DFT (r2SCAN) run on WY3B7 (space group Cmcm), W(4f) photoemission peak, reference: tungsten, in space group 229 finished: XPS binding energy referenced to EF = 31.12 eV, binding energy shift ΔEB = -0.28 eV, initial-state component of the XPS chemical shift = -0.13 eV, final-state contribution to the core-level shift = -0.15 eV
DFT (r2SCAN) run on NiAs-type scandium monotelluride, Te(3d) photoemission peak, reference: NiTe2, in space group 164 finished: XPS binding energy referenced to EF = 573.63 eV, binding energy shift ΔEB = 1.01 eV, initial-state component of the XPS chemical shift = 0.29 eV, final-state contribution to the core-level shift = 0.72 eV
DFT (r2SCAN) run on α-tin monoxide (space group P4/nmm), Sn(3d) photoemission peak, reference: white tin, in space group 141 finished: XPS binding energy referenced to EF = 486.04 eV, binding energy shift ΔEB = 1.14 eV, initial-state component of the XPS chemical shift = 0.23 eV, final-state contribution to the core-level shift = 0.91 eV
DFT (r2SCAN) run on Sn2Ta (space group Fddd), Sn(3d) photoemission peak, reference: white tin, in space group 141 finished: XPS binding energy referenced to EF = 484.72 eV, binding energy shift ΔEB = -0.18 eV, initial-state component of the XPS chemical shift = -0.27 eV, final-state contribution to the core-level shift = 0.09 eV
hybrid DFT (HSE06) run on AlTa4C2 (space group Cmcm), Al(2p3/2) photoemission peak finished: XPS binding energy referenced to EF = 71.74 eV
DFT (r2SCAN) run on Ga3FeSr (space group Pm-3m), Sr(3d) photoemission peak, reference: strontium, in space group 225 finished: XPS binding energy referenced to EF = 133.21 eV, binding energy shift ΔEB = -0.99 eV, initial-state component of the XPS chemical shift = -0.94 eV, final-state contribution to the core-level shift = -0.06 eV
hybrid DFT (HSE06) run on TaMoN (space group P4/nmm), Ta 4f7/2 core level finished: XPS binding energy referenced to EF = 23.74 eV
DFT (r2SCAN) run on SrRuO3 (space group Pnma), O 1s core level, reference: IrO2, in space group 136 finished: XPS binding energy referenced to EF = 529.24 eV, binding energy shift ΔEB = -0.76 eV, initial-state component of the XPS chemical shift = -1.01 eV, final-state contribution to the core-level shift = 0.25 eV
hybrid DFT (HSE06) run on Chevrel-phase Mo6YS8 (space group R-3), Y(3d5/2) photoemission peak finished: XPS binding energy referenced to EF = 156.63 eV
hybrid DFT (HSE06) run on indium bismuthide (space group P4/nmm), In(3d5/2) photoemission peak finished: XPS binding energy referenced to EF = 441.37 eV
DFT (r2SCAN) run on Ti3AlN4 (space group Pm-3m), Ti(2p) photoemission peak, reference: titanium, in space group 194 finished: XPS binding energy referenced to EF = 454.76 eV, binding energy shift ΔEB = 0.96 eV, initial-state component of the XPS chemical shift = 1.15 eV, final-state contribution to the core-level shift = -0.19 eV
DFT (r2SCAN) run on Pd5CrAs (space group P4/mmm), As(3d) photoemission peak, reference: arsenic, in space group 166 finished: XPS binding energy referenced to EF = 41.39 eV, binding energy shift ΔEB = -0.31 eV, initial-state component of the XPS chemical shift = -0.07 eV, final-state contribution to the core-level shift = -0.24 eV
DFT (r2SCAN) run on Al3TiN4 (space group Pm-3m), Al 2p core level, reference: aluminium, in space group 225 finished: XPS binding energy referenced to EF = 75.62 eV, binding energy shift ΔEB = 2.92 eV, initial-state component of the XPS chemical shift = 1.77 eV, final-state contribution to the core-level shift = 1.15 eV
DFT (r2SCAN) run on TaTiC2 (space group P4/mmm), Ta(4f) photoemission peak, reference: tantalum, in space group 229 finished: XPS binding energy referenced to EF = 23.32 eV, binding energy shift ΔEB = 1.72 eV, initial-state component of the XPS chemical shift = 1.46 eV, final-state contribution to the core-level shift = 0.26 eV
DFT (r2SCAN) run on AuV8 (space group I4/mmm), Au(4f) photoemission peak, reference: gold, in space group 225 finished: XPS binding energy referenced to EF = 85.20 eV, binding energy shift ΔEB = 1.20 eV, initial-state component of the XPS chemical shift = 1.51 eV, final-state contribution to the core-level shift = -0.31 eV
hybrid DFT (HSE06) run on CrB-type ScSi (space group Cmcm), Sc 2p3/2 core level finished: XPS binding energy referenced to EF = 398.10 eV